Computed values

We ran DFT (LDA) on Ga$_{4}$S$_{4}$TeSe in No. 44 (remark: doubtful) and found that its hole mass (harmonic mean over directions) is 0.529 m_e.
We ran DFT-r2SCAN on AgHgPTe4 in Pc and found that its hole mass (harmonic mean over directions) is 0.206 m_e.
When ScInN2 in R-3m is calculated with DFT (LDA), the hole mass (harmonic mean over directions) is 0.396 m_e, the shear modulus (Hill average) is 128.3 GPa, the Young's modulus (Hill average) is 320.1 GPa, the elastic constant C11 is 407.7 GPa and the elastic constant C12 is 121.9 GPa.
When YAgSe$_{2}$ in No. 113 is calculated with DFT-r2SCAN, the hole mass (harmonic mean over directions) is 0.558 m_e.
We ran rMGGAC on Rb$_{2}$MgSiS$_{4}$ in No. 121 and found that its hole mass (harmonic mean over directions) is 1.758 m_e.
When Sr$_{2}$Nb$_{2}$O$_{7}$ in No. 12 is calculated with vdW-DF-cx (remark: doubtful), the hole mass (harmonic mean over directions) is 1.764 m_e.
When Bi4Sb2S3 in P-3m1 is calculated with TM, the hole mass (harmonic mean over directions) is 0.222 m_e.
We ran DFT-PBEsol on Li$_{3}$InAl$_{2}$S$_{6}$ in No. 82 and found that its hole mass (harmonic mean over directions) is 0.772 m_e, its shear modulus (Hill average) is 19.41 GPa, its Young's modulus (Hill average) is 50.86 GPa, its elastic constant C11 is 61.02 GPa and its elastic constant C12 is 30.87 GPa.
We ran r2SCAN+D3(BJ) on InBi$_{5}$S$_{2}$Se$_{2}$Te$_{5}$ in No. 8 and found that its hole mass (harmonic mean over directions) is 0.277 m_e and its energy of mixing from Bi6S2Se2Te5 and In6S2Se2Te5 in the C2/m structure is 2.311 meV/atom.
We ran DFT-PBEsol on Fr$_{2}$AsOCl$_{4}$F in No. 107 (remark: doubtful) and found that its hole mass (harmonic mean over directions) is 5.507 m_e.
When Al2AsSb in I-42d is calculated with DFT-r2SCAN, the hole mass (harmonic mean over directions) is 0.274 m_e.
When TiSi$_{5}$C$_{6}$ in No. 156 is calculated with vdW-DF-cx, the hole mass (harmonic mean over directions) is 0.786 m_e.